1. hydroxylated α-Al2O3(1-102), with 4.1 terminal OH and 4.1 bridging OH per nm², after replacing 8.2 OH per nm² by F, 1.22 nm² cell: r2SCAN+rVV10 (remark: a rebuilt layer, which a real surface needn't reach; from a provisional projection; the starting surface has a lower form) mean F-Al ICOHP for added F bonded to 2 Al -5.10 eV, mean ICOBI per F–Al bond, added F with 2 Al neighbors 0.37